Computed values

HfCoSi (hafnium cobalt silicide) in R-3m
functional: DFT (r2SCAN)
E_f: -0.31 eV per atom

Ca5Au4Ga in P4/mmm
functional: OFR2
remark: doubtful: it includes the strain energy of another functional's geometry
E_f: -0.68 eV per atom

MgLa2FeS6 (magnesium lanthanum iron sulfide) in R-3
functional: BEEF-vdW
remark: doubtful: it includes the strain energy of another functional's geometry
E_f: -1.41 eV per atom

C2Cl4N3Bi in Cmcm
functional: r²SCAN+D3(BJ)
E_f: 0.03 eV per atom

Pb2Zn2STe3 in C2/m
functional: DFT (PBEsol)
E_f: -0.26 eV per atom

CaAuP (calcium gold phosphide) in P63/mmc
functional: hybrid DFT (HSE06)
remark: doubtful: it includes the strain energy of another functional's geometry
E_f: -0.94 eV per atom

ZnLuAlSe4 (zinc lutetium aluminum selenide) in I-4
functional: hybrid DFT (HSE06)
E_f: -1.22 eV per atom

Zr2TiS2Se4 in P-3m1
functional: r²SCAN+rVV10
E_f: -1.53 eV per atom

NbIr2 intermetallic in P6/mmm
functional: BLYP
E_f: -0.31 eV per atom

TaSe2 (tantalum selenide) in R-3m
functional: SevenNet-l3i5 (machine-learned potential)
remark: doubtful: it includes the strain energy of another functional's geometry
E_f: -0.78 eV per atom

Mo6InSi in P4/mmm
functional: PET-OMAD-S (machine-learned potential)
E_f: 0.15 eV per atom

Co4SiGe in Pmc21
functional: hybrid DFT (HSE06)
remark: doubtful: the cell isn't fully relaxed
E_f: -0.16 eV per atom

Zn3SSe2 in P3m1
functional: TPSS
remark: doubtful: it includes the strain energy of another functional's geometry
E_f: -0.69 eV per atom

C28H14Cl2N4 in P-1
functional: DFT-LDA
remark: doubtful: it includes the strain energy of another functional's geometry
E_f: 0.02 eV per atom

PbMgSSe in R-3m, R3m-ordered, unlike-pair fraction 12%
functional: hybrid DFT (HSE06)
E_f: -0.96 eV per atom

GdAgS2 in R-3m
functional: DFT (PBEsol)
E_f: -1.32 eV per atom